DFT results

Compound  Symmetry  Case  Theory  Remark  Energy of substitution [eV]
Th2N2Se  P-3m1  S replacing Se (S_{Se}), 1 in 6  HSE06  doubtful: it includes the strain energy of another functional's geometry  -0.19
Ga2AlN2P  P3m1  Fe substituting for Ga (next to 4 N), 1 in 8  PBEsol  -  1.47
cubic Laves phase LaAl2  Fd-3m  Ga substituting for Al, 1 in 16  LDA  doubtful: it includes the strain energy of another functional's geometry  -0.20
Rh2In9  P21/c  Co replacing Rh (Co_{Rh}), 1 in 8  HSE06  -  2.41
chalcopyrite ZnGeAs2  I-42d  W substituting for Zn, 1 in 8  HSE06  doubtful: it includes the strain energy of another functional's geometry  3.47
TlSbP2S6  P21  In replacing Tl (In_{Tl}), 1 in 4  TM  doubtful: it includes the strain energy of another functional's geometry  0.49
kesterite-type copper zinc tin sulphide  -  Zr replacing Cu (Zr_{Cu}) (site 1 of 2), 1 in 8  r2SCAN-L  doubtful: it includes the strain energy of another functional's geometry  -0.17
yttrium hexaboride  Pm-3m  Bi replacing Y (Bi_{Y}), 1 in 8  AM05  doubtful: it includes the strain energy of another functional's geometry  5.97